Simulation summary

formula; symmetry; theory; ⟨ε2^inter⟩ (800–2500 nm)
Ba₃Ga₂Ge₂; C2/m, monoclinic; r2SCAN; 16
Sc₂Pd₉In; P4/mmm, tetragonal; r2SCAN; 28
NpSi; Pnma, orthorhombic; r2SCAN; 23
Yb₇Co₄InGe₁₂; P4/m, tetragonal; r2SCAN; 30
AcRuSiH; P4/nmm, tetragonal; r2SCAN; 19
BaMgAuSn₂; I4̄m2, tetragonal; r2SCAN; 15
LaRh₂Si₂; I4/mmm, tetragonal; r2SCAN; 27
Ca₂Pt₆SiB; R3̄m, rhombohedral; r2SCAN; 31
Sc₂ZrGa₄; I4/mmm, tetragonal; r2SCAN; 15
SrIr2GeSi; I4mm; r2SCAN; 15
Ta₆Mo₅Ir; Immm, orthorhombic; r2SCAN; 41
Ba₃Rh₂Hg₂; C2/m, monoclinic; r2SCAN; 24
Pd2Ag5Au2; P-1; r2SCAN; 18
Sc₆As₂P₃Se; C2/m, monoclinic; r2SCAN; 4.7
NbWIr2; P4/mmm; r2SCAN; 15
Ni₂PtZn; I4/mmm, tetragonal; r2SCAN; 46
Y₃Rh₂IrIn₃; P6̄2m, hexagonal; r2SCAN; 45
Sc₂Pt₄AlSn; Amm2, orthorhombic; r2SCAN; 26
BaMgPdGe₂; I4̄m2, tetragonal; r2SCAN; 18
NbPd₂; Immm, orthorhombic; r2SCAN; 26
HfZrAu; P4/mmm, tetragonal; r2SCAN; 36
LaIr₃B₂; P6/mmm, hexagonal; r2SCAN; 23
Sc₆Sn₂Sb; P6̄2m, hexagonal; r2SCAN; 21
TaTcSi; P6̄2m, hexagonal; r2SCAN; 30
Ca₂Mg₆Ge₃; P6̄2m, hexagonal; r2SCAN; 19
SrAg4Sb2; R-3m; r2SCAN; 4.4
Zr₆RuAl₂; P6̄2m, hexagonal; r2SCAN; 39
Ba₂Rh₂Si; C2/c, monoclinic; r2SCAN; 24
BaCo₂Al₉; P6/mmm, hexagonal; r2SCAN; 16
ZrNb₂Si₂; P4/mbm, tetragonal; r2SCAN; 40
Sr2Zn4SnSi3; P-4m2; r2SCAN; 17
ScNi₂RuB; P4/mmm, tetragonal; r2SCAN; 36